Compound	Space group	System	Functional	Calculated bandgap energy [eV]	lab value
PtSn2	I4/mcm	-	DFT-PBEsol	0.00	-
monoclinic silver aluminum tin sulfide AgAlSnS4	C2	-	DFT-HSE06	2.06	-
tetragonal Zr-Ir-Co compound ZrIr2Co	P4/mmm	-	DFT-HSE06	0.00	-
monoclinic As2SO2	C2	+1.5% (001) biaxial strain	HSE06+D3	3.61	-
ZrPt4Se8Te2	P3m1	on the lattice of VPt4Se8Te2	HSE06+D3(BJ)	0.00	-
monoclinic Ca-Ir-Al-Cd compound Ca2Ir2Al7Cd	P2/m	fixed Ba2Ir2Al7Cd cell	DFT-HSE06	0.00	-
Sn4CGe3	P3m1	+1.8% shear strain between [0001] and [1-100]	DFT-HSE06	0.00	-
orthorhombic C4H12Si	Pnma	under 6 GPa	DFT (LDA)	6.24	-
orthorhombic CrSCl (chromium thiochloride)	Pmmn	+1% (001) biaxial strain	HSEsol	1.86	-
alpha-molybdic oxide	Pnma	+0.8% (100) biaxial strain	r2SCAN+rVV10	2.36	unstrained MoO3 (Pnma): band gap 2.9 eV (direct)
trigonal RbCdSbCl6	P312	+2.4% (0001) biaxial strain	DFT-r2SCAN	3.69	-
tetragonal zinc gallium aluminum selenide ZnGaAlSe4	I-4	fixed ZnGaAlS4 cell	HSE06@PBE	3.07	-